amorphous Ga2O3 (a-Ga2O3), O atom (neighbours Ga at 1.81 Å (which has 4 O), Ga at 1.87 Å (5 O), Ga at 2.01 Å (5 O); 2.74 Å from the defect) at an O vacancy holding one H (charge 0; as H on metal; the missing O was bonded to 2 Ga; nearest metals Ga at 1.2 Å, Ga at 2.2 Å, Ga at 3.2 Å, Ga at 3.5 Å and Ga at 3.5 Å)
functional: LAK on r²SCAN geometries
remark: not checked against measurements; a learned potential made the glass; this form is never the stable one in HSE06
isotropic ¹⁷O hyperfine coupling: -34.0 MHz
principal ¹⁷O hyperfine value (smallest in size): -27.3 MHz
principal ¹⁷O hyperfine value (middle in size): -27.8 MHz
principal ¹⁷O hyperfine value (largest in size): -47.0 MHz

low-density amorphous InGaZnO4 (5.53 g/cm³), O atom (neighbours Zn at 1.85 Å (which has 3 O), Ga at 1.91 Å (4 O), In at 2.21 Å (6 O), In at 2.41 Å (6 O); 2.69 Å from the defect) at interstitial H (charge 0; as H on metal; nearest metals Zn at 1.8 Å, Zn at 1.8 Å, Zn at 2.8 Å, Ga at 3.1 Å and Ga at 3.1 Å)
functional: LAK on r²SCAN geometries
remark: a learned potential made the glass; the structure isn't a minimum in HSE06; this form is never the stable one in HSE06
isotropic ¹⁷O hyperfine coupling: -17.5 MHz
principal ¹⁷O hyperfine value (smallest in size): -7.2 MHz
principal ¹⁷O hyperfine value (middle in size): -7.2 MHz
principal ¹⁷O hyperfine value (largest in size): -38.1 MHz